Calculated properties

- bond scission of adsorbed CH3CH that gives CH2CH* and H* on iridium (211): optB88-vdW//rev-vdW-DF2 (remark: the same calculation in rev-vdW-DF2 missed its lab check) forward barrier E_a,fwd, referenced to the adsorbed reactant 0.34 eV
- substrate-free HfO2 film 3 cation layers thick, cut parallel to the (211) plane of the antipolar Pbca crystal, hkl relative to a 10.0 Å × 5.2 Å × 5.0 Å cell, unpassivated: r²SCAN+rVV10 (remark: not checked against measurements) surface energy σ (mean of both faces) 1.64 J/m^2, ΔE_tot w.r.t. the bulk P21/c phase 787.0 meV per cation, bulk energy of the parent phase with respect to monoclinic P21/c bulk 24.0 meV per cation, absolute electrostatic potential energy difference between the vacuum regions on either side of the slab 0.00 eV
- five-coordinate site of α-AlF3(01-12), ligand transfer F* + SiCl2(CH3)2 → Cl* + SiFCl(CH3)2, which hands Cl to a top Al atom (originally bonded to 5 F), 1.92 nm² supercell: transition-state theory on HSE06-D3(BJ)//r²SCAN+rVV10 (remark: r2SCAN+rVV10 missed its lab check on barriers; the products lie above the transition state) log10 of the gas-surface reaction rate per open site in s⁻¹ at 1 Torr and 350 °C, gas phase as the initial state 4.0, base-10 logarithm of the forward rate constant in s⁻¹ at 150 °C, with the adsorbed state as the initial state 7.4, base-10 logarithm of the forward rate constant in s⁻¹ at 250 °C, with the adsorbed state as the initial state 8.3, base-10 logarithm of the forward rate constant in s⁻¹ at 350 °C, with the adsorbed state as the initial state 8.9
- amorphous In-Ga-Zn oxide (In:Ga:Zn = 3:1:2), O atom (of a hydroxyl; neighbours In at 2.21 Å (which has 6 O), In at 2.21 Å (5 O), In at 2.21 Å (6 O); H at 0.999 Å; 1.0 Å from the defect) at interstitial H (charge +1; as a hydroxyl; nearest metals Ga at 2.4 Å, In at 2.6 Å, In at 2.6 Å, Zn at 2.7 Å and In at 2.8 Å): HSE06 on r²SCAN geometries (remark: such values missed their lab check; a learned potential made the glass) oxygen-17 quadrupolar coupling C_Q -4.44 MHz, EFG asymmetry parameter η 0.71
- missing O atom near the interface of amorphous Al2O3 with amorphous InGa3Zn2O8, 2.0 Å into the amorphous Al2O3 from interface 1, total charge +2, reaction: H in the O vacancy + H on a nearby anion → the vacancy + H2: r2SCAN (remark: one path at one site in one model; not checked against measurements) E_TS − E_IS 1.62 eV, back-reaction barrier, E_b,rev 0.56 eV, energy change of the reaction (products minus reactants) 1.05 eV
- non-crystalline In–Ga–Zn oxide with [In]:[Ga]:[Zn] = 4:2:3, Zn atom (neighbours O at 1.85, 1.90 and 1.95 Å; nearest metal Zn at 3.03 Å; 2.69 Å from the defect) at an O vacancy (charge +2; the missing O was bonded to 2 In, 1 Ga and 1 Zn; nearest metals Ga at 2.1 Å, In at 2.4 Å, In at 2.5 Å, Zn at 2.7 Å and In at 3.0 Å): HSE06 ΔSCF on r²SCAN geometries (remark: not checked against measurements; a learned potential made the glass; without the cell's charged background, about 0.2 eV higher per unit of positive charge) XPS chemical shift ΔE_b of the Zn 2p level relative to its mean in the defect-free film 0.52 eV
- amorphous Si3N4 with 4.3 NH2 and 4.3 NH per nm², reaction [C7H5O2]* + Ru(EtCp)2 → EtCp* + [C7H5O2]Ru(EtCp) (Ru(EtCp)2 = bis(ethylcyclopentadienyl)ruthenium) at a full inhibitor layer of benzoic acid (bound by PhCOOH + NH2* → C7H5O2* + NH3; 4.3 per nm²), 1.16 nm² cell, gas at 10 Pa: transition-state theory on rev-vdW-DF2//r²SCAN+rVV10 (remark: not checked against measurements; from a constrained structure, not a true saddle; its edge-sharing tetrahedra may be unusually reactive; one patch of a glass that a learned potential made; the slab has a lower form; with estimated vibrations) decadic logarithm of the rate coefficient in s⁻¹ for reaction out of the adsorbed state at 250 °C -91.0
- the aqueous cleavage of the Si-O bond of SiF3-OSi(OH)3 (a cluster model of SiO2) by HF with H3O⁺, 3 further explicit waters, etchant at 1 mol/L, its parts already together, associative path: LC-ωPBE-D3(BJ)/SMD//B3LYP-D4 (remark: this method missed its lab check) Gibbs free energy barrier at 25 °C (largest rise from the reactants or any preceding minimum) 44.4 kJ mol⁻¹, log10 of the Eyring rate constant per bond (s⁻¹) at 25 °C and 1 M preassociated etchant 5.0
- non-crystalline In–Ga–Zn oxide with [In]:[Ga]:[Zn] = 1:1:2, O atom (bonded to 2 In and 1 Ga; 3.50 Å from the defect) at interstitial H (charge +1; as a hydroxyl; nearest metals Zn at 2.3 Å, Ga at 2.4 Å, Ga at 2.7 Å, Zn at 2.9 Å and Zn at 3.1 Å): HSE06 on r²SCAN geometries (remark: such values missed their lab check; a learned potential made the glass; includes a lasting rearrangement of the glass) oxygen-17 quadrupolar coupling C_Q 6.27 MHz
- elementary step Al(CH3)Cl2* + * → AlCl2* + CH3* on Cu(111): RPBE//rev-vdW-DF2 (remark: this method puts whole depositions too far uphill) reaction energy at infinite separation of the adsorbed species 0.53 eV
- zinc blende Si0.5Ge0.5, boron-on-silicon substitution neighboring the silicon vacancy, an ordered alloy, charge 0, spin 1/2, about Cs symmetry, nucleus: Si with 4 Ge at 2.40 to 2.41 Å, 2.41 Å from the atom with the most spin, mean of 2 alike: HSE06 (remark: the isotropic part lacks core polarization) smallest-magnitude principal value of the ²⁹Si hyperfine tensor -5.17 MHz, intermediate-magnitude principal value of the ²⁹Si hyperfine tensor -7.34 MHz, largest-magnitude principal value of the ²⁹Si hyperfine tensor -19.9 MHz
- amorphous Si44N62H26 (a model of SiN:H at 20 at.% H concentration), reaction Si-H + CH3OH → Si-OCH3 + H2 of one molecule with one Si-H bond, at one 1.48 Å bond picked as typical, with the attacked Si bonded to 1 H and 3 N, and the leaving H to 1 Si, with the molecule beside it, before it reacts: r²SCAN+rVV10 (remark: the glass is a bond-switching model) q_Bader(attacked Si) 2.97 e, Bader charge on the leaving H atom -0.68 e, Bader charge of the oxygen from the molecule -1.19 e, Bader charge of the transferred hydrogen 0.61 e
- a-InGaZnO4 (low density, 4.75 g/cc), Zn atom (bonded to 4 O at 1.90 to 2.07 Å), quenched structure 6, no defects: r²SCAN with semicore states (remark: such values missed their lab check; a learned potential made the glass) ⁶⁷Zn NQCC (C_Q) 22.8 MHz
- surface reaction Rh(CH2CHCH2)2* + O* ⟶ Rh(CH2CHCH2)(CH2CHCH)* + OH* on the Rh(211) slab: optB88-vdW//rev-vdW-DF2 (remark: this method puts whole depositions too far uphill) reaction energy at infinite separation of the adsorbed species -0.25 eV
- Mo3Si [Pm-3n], interstitial silicon: PBEsol + defect scattering theory (remark: not checked against measurements; a host atom left its site as it relaxed) residual resistivity per atomic percent in the dilute limit 31.6 μΩ cm per at.%
- GaN [P6_3mc], Mg interstitial at a perfect basal screw dislocation, Burgers vector 1/3⟨11-20⟩, line along ⟨11-20⟩, core structure: shuffle set, in the middle of a six-membered ring, one defect per 12.7 Å of line: r2SCAN distance between Mg and its closest neighboring atom at the core, charge 0 1.95 angstrom, Loewdin partial charge of the magnesium atom at the dislocation core, for overall defect charge 0 1.69 e, lowest-energy site to core center distance (q = 0) 2.0 angstrom, ΔV/V (Voronoi) of its most favorable site in the clean core (q = 0) 0.8 %